First-principles data

| formula | case | method | remark | result |
|---|---|---|---|---|
| gaseous MoF5(NEt2) | - | PBE0-D3(BJ) | - | μ 6.43 D; HOMO eigenvalue -8.27 eV; theoretical ΔE_HOMO-LUMO 3.81 eV; zero-point energy (ZPE) 397.7 kJ/mol; S°(298 K) 493 J/(mol K); harmonic frequency of the mode with the highest IR intensity 698 cm-1 |
| gaseous RuH(OC6H5)(C2H5)Cp(CO) | - | ωB97X-D3(BJ) | a species has a lower, rearranged form | μ 6.00 D |
| gaseous TaHI4 | - | PBE0-D3(BJ) | - | μ 0.74 D; HOMO eigenvalue -7.25 eV; theoretical ΔE_HOMO-LUMO 3.78 eV; zero-point energy (ZPE) 26.8 kJ/mol; S°(298 K) 443 J/(mol K); harmonic frequency of the mode with the highest IR intensity 214 cm-1 |
| an isolated pair of neutral Ru and Lu atoms | lowest electronic state found, positive if the Lu end is positive | scalar-relativistic r²SCAN | - | permanent dipole moment (PDM) at R = 0.35 Å 0.23 D; permanent dipole moment (PDM) at R = 0.4 Å 2.48 D; permanent dipole moment (PDM) at R = 0.45 Å -1.32 D; permanent dipole moment (PDM) at R = 0.5 Å 1.28 D; permanent dipole moment (PDM) at R = 0.6 Å 0.62 D; permanent dipole moment (PDM) at R = 0.7 Å 2.76 D |
| an isolated pair of neutral Na and Ni atoms | lowest electronic state found, positive if the Ni end is positive | scalar-relativistic r²SCAN | - | permanent dipole moment (PDM) at R = 1 Å -0.56 D; permanent dipole moment (PDM) at R = 1.1 Å -2.37 D; permanent dipole moment (PDM) at R = 1.2 Å -3.28 D; permanent dipole moment (PDM) at R = 1.3 Å -3.60 D; permanent dipole moment (PDM) at R = 1.4 Å -3.68 D; permanent dipole moment (PDM) at R = 1.5 Å -3.72 D |
| gaseous Ga(hfac)(Me)2 | from the crystal with space group I41/a, 8 formula units per primitive cell, hypothetical packing copied from the In analogue, an ordered model of a disordered crystal | rev-vdW-DF2 | - | μ 1.24 D; average Ga–O bond length 2.024 Å; average Ga–C bond length 1.950 Å |
| gaseous VBr4 | - | PBE0-D3(BJ) | - | μ 0.00 D; HOMO eigenvalue -7.74 eV; theoretical ΔE_HOMO-LUMO 3.05 eV; zero-point energy (ZPE) 10.7 kJ/mol; S°(298 K) 400 J/(mol K); harmonic frequency of the mode with the highest IR intensity 378 cm-1 |
| gaseous RhCl3 | - | PBE0-D3(BJ) | a ground state's spin is unsure | μ 1.58 D; HOMO eigenvalue -8.13 eV; theoretical ΔE_HOMO-LUMO 3.37 eV; zero-point energy (ZPE) 9.2 kJ/mol; S°(298 K) 338 J/(mol K); harmonic frequency of the mode with the highest IR intensity 436 cm-1 |
| gaseous [Ga(OtBu)]2 | - | PBE0-D3(BJ) | - | μ 0.02 D; HOMO eigenvalue -5.53 eV; theoretical ΔE_HOMO-LUMO 4.83 eV; zero-point energy (ZPE) 659.7 kJ/mol; S°(298 K) 545 J/(mol K); harmonic frequency of the mode with the highest IR intensity 958 cm-1 |
| an isolated pair of neutral Mg and Ba atoms | lowest electronic state found, positive if the Ba end is positive | scalar-relativistic r²SCAN | - | permanent dipole moment (PDM) at R = 3 Å 1.94 D; permanent dipole moment (PDM) at R = 3.25 Å 2.35 D; permanent dipole moment (PDM) at R = 3.5 Å 1.11 D |
| gaseous W(C7H7O2)(allyl)(CO)2 (C7H7O2 has SMILES COC([O-])=C1C=CC=C1) | from the crystal with space group C2/c, 4 formula units per primitive cell, hypothetical packing copied from the Mo analogue | rev-vdW-DF2 | - | μ 4.06 D; average W–C bond length 2.261 Å |
| gaseous GeF4(NHMe2) | name: (dimethylamine)tetrafluorogermanium | ωB97M-V without VV10//ωB97X-D3(BJ) | - | dipole moment μ 6.97 D |
| gaseous Zn(C2H5)Cl | - | PBE0-D3(BJ) | - | molecular dipole moment 2.74 D; energy of the highest occupied molecular orbital (HOMO) -7.98 eV; theoretical E_LUMO − E_HOMO 7.28 eV; zero-point energy (ZPE) 173.3 kJ/mol; S°(298 K) 331 J/(mol K) |
| gaseous Mo(HCOO)(CO)2(NO) | - | ωB97X-D3(BJ) | - | μ 1.99 D |
| gaseous MoSCl | name: chlorosulfidomolybdenum | ωB97M-V without VV10//ωB97X-D3(BJ) | - | dipole moment μ 1.76 D |
| gaseous MoO2(N(CH3)2)I | - | ωB97X-D3(BJ) | - | μ 4.99 D |